Computed values

DFT-HSE06 run on Ni6CoHf2 [No. 12] finished: theoretical E_gap = 0.00 eV
DFT-r2SCAN run on Ta4RhCo [P4/mcc] finished: V/N = 16.1 Å3/atom